Simulation summary

crystal & symmetry & case & functional & result \\
\hline
InSc3N4 & R-3m, rhombohedral & -3% biaxial strain parallel to (0001), zero out-of-plane strain & PBEsol & average nearest-neighbor distance ⟨dNN⟩ 2.201 Å; shortest In–X distance (X in the first shell) 2.261 Å; d_max from In to its first coordination shell 2.261 Å \\
TiS2 & - & isolated sheet & PBEsol & average nearest-neighbor distance ⟨dNN⟩ 2.405 Å; out-of-plane distance between the outermost atoms 2.854 Å; a 3.353 Å; ⟨d⟩ from the Ti site to its 6 NNs 2.405 Å \\
Ni4Au3Ag2Sn3 & P-3m1 & on the lattice of Pd4Au3Ag2Sn3 & PBEsol & average nearest-neighbor distance ⟨dNN⟩ 2.681 Å; mean distance between the Ni site and its first-shell neighbors 2.882 Å \\
Al4TeSe2S & - & isolated sheet, biaxial strain ε∥ = +6% & LDA & average nearest-neighbor distance ⟨dNN⟩ 2.472 Å; out-of-plane distance between the outermost atoms 4.891 Å; shortest Te–X distance (X in the first shell) 2.670 Å; d_max from Te to its first coordination shell 2.708 Å \\
Pb6S5Se & C2/m, monoclinic & +3% biaxial strain parallel to (100), zero out-of-plane strain & PBEsol & average nearest-neighbor distance ⟨dNN⟩ 2.993 Å; shortest S–X distance (X in the first shell) 2.972 Å; d_max from S to its first coordination shell 3.058 Å \\
LiScN2Br2 & P21/c & on the lattice of LiScN2Cl2 & PBEsol & average nearest-neighbor distance ⟨dNN⟩ 1.909 Å; ⟨d⟩ from the Br site to its 3 NNs 2.520 Å \\
HfTaC2 & P-6, hexagonal & lattice fixed to that of TaNbC2 & r2SCAN & average nearest-neighbor distance ⟨dNN⟩ 2.185 Å; mean distance between the Hf site and its first-shell neighbors 2.288 Å \\
CrCl3 & - & isolated sheet & r2SCAN & average nearest-neighbor distance ⟨dNN⟩ 2.349 Å; out-of-plane distance between the outermost atoms 2.679 Å; a 5.983 Å; ⟨d⟩ from the Cr site to its 6 NNs 2.349 Å \\